single Mn atom adsorbed on Cu(111)
functional: RPBE
remark: the same calculation in r2SCAN+rVV10 missed its lab check on barriers
hopping diffusion barrier in the easiest direction: 0.027 eV